According to GGA-PBEsol, MnRu5 (P2/m) has a mean distance from Ru to its 12 nearest neighbours of 2.644 Å. At the r²SCAN level, Ru2Cu3Al5 (C2/m) shows a mean distance from Ru to its 12 nearest neighbours of 2.664 Å. At the GGA-PBEsol level, Co8Fe5RuNi2 (Fmm2) shows a mean distance from Ru to its 12 nearest neighbours of 2.492 Å. According to r²SCAN, IrRuRh3Pt2 (Cm) has a mean distance from Ru to its 12 nearest neighbours of 2.705 Å and a mean distance from Ir to its 12 nearest neighbours of 2.713 Å. At the r²SCAN level, Rh3Ru5 (P2/m) shows a mean distance from Ru to its 12 nearest neighbours of 2.680 Å. According to r²SCAN, W4RuIr3 (Fmm2) has a mean distance from Ru to its 12 nearest neighbours of 2.765 Å. At the r²SCAN level, CrRu3Pt2 (Pm) shows a mean distance from Ru to its 12 nearest neighbours of 2.685 Å and a mean distance from Pt to its 12 nearest neighbours of 2.700 Å.